First-principles data

Task: estimate the r2SCAN+rVV10 result for a surface Ru atom (bonded to 6 Al and 4 Ru, and to C and Ru of the adsorbate; 0.1 Å above the adsorbate-free surface's top heavy atom) beside reacted RuCp2 (split into C10H9Ru (on Al and Ru) and H (on Ru)) on bare RuAl(110) (coverage 1.00 per nm²) (remark: other products may be lower).
Answer: smallest bond length d(Ru–Al) 2.54 angstrom, maximum bond distance r_max(Ru–Al) 2.65 angstrom, shortest Ru-Ru bond distance 2.99 angstrom, Ru-Ru bond length (max) 3.06 angstrom, interatomic distance of the Ru-C bond (substrate to adsorbate) 2.38 angstrom and distance from Ru to the bonded Ru atom of the adsorbate 3.03 angstrom